4H-SiC [P63mc], Mg on Si's site next to a vacancy of C, 4H polytype, charge -2, Cs symmetry | RPBE at r²SCAN's lattice | interatomic distance d_Mg–C from the defect Mg, averaged over 3 adjacent C atoms 2.120 Å